## Ta2AuNiCu2In2 [P-4m2]
SevenNet-l3i5 (machine-learned potential) results
remark: doubtful: it relaxed to a cell whose proportions differ from the given one's by over 8%
formation enthalpy: 0.01 eV atom⁻¹

## trigonal NbRe2S4Se2 [P3m1, #156]
MACE-MPA-0 (machine-learned potential) results
remark: doubtful: it includes the strain energy of another functional's geometry
formation enthalpy: -0.47 eV atom⁻¹

## rhombohedral lead cadmium tin sulfide Pb2CdSnS4 [R-3m, #166]
PBEsol results
formation enthalpy: -0.53 eV atom⁻¹

## orthorhombic intermetallic MgPd4Zn2Ga [Amm2, #38]
PBEsol results
remark: doubtful: it relaxed to a cell whose proportions differ from the given one's by over 8%
formation enthalpy: -0.64 eV atom⁻¹

## Ga2Al2B3P7 [R3m]
HSE06 results
remark: doubtful: it includes the strain energy of another functional's geometry
formation enthalpy: -0.29 eV atom⁻¹

## cubic tantalum molybdenum carbide Ta3MoC4 [Pm-3m, #221]
PET-MAD-S 1.6 (machine-learned potential) results
formation enthalpy: -0.52 eV atom⁻¹

## trigonal Ga3B3As4Sb2 [P3m1, #156]
HSE06 results
remark: doubtful: it includes the strain energy of another functional's geometry
formation enthalpy: 0.08 eV atom⁻¹

## orthorhombic lead hafnium selenide PbHfSe3 [Amm2, #38]
RPA@r2SCAN results
formation enthalpy: -0.91 eV atom⁻¹

## tetragonal intermetallic Hf2AuAl [I4/mmm, #139]
r2SCAN results
formation enthalpy: -0.43 eV atom⁻¹

## hexagonal intermetallic U2Zr [P6/mmm, #191]
PBEsol results
formation enthalpy: 0.12 eV atom⁻¹

## monoclinic palladium platinum cadmium oxide Pd2PtCd2O8 [C2/m, #12]
r2SCAN results
formation enthalpy: -0.83 eV atom⁻¹

## orthorhombic intermetallic PuPt [Cmcm, #63]
r2SCAN results
formation enthalpy: -1.14 eV atom⁻¹

## Ba2Mg2SiGe [Pmc21]
vdW-DF3-opt1 results
remark: doubtful: it includes the strain energy of another functional's geometry
formation enthalpy: -0.49 eV atom⁻¹

## rhombohedral indium lithium strontium phosphide In2Li2SrP2 [R-3m, #166]
MACE-MPA-0 (machine-learned potential) results
formation enthalpy: -0.50 eV atom⁻¹

## tetragonal lead tin selenide Pb3Sn2Se5 [I4/mmm, #139]
vdW-DF2 results
formation enthalpy: -0.58 eV atom⁻¹

## tetragonal CsKMnCl4Br2 [I-4m2, #119]
r2SCAN results
formation enthalpy: -1.65 eV atom⁻¹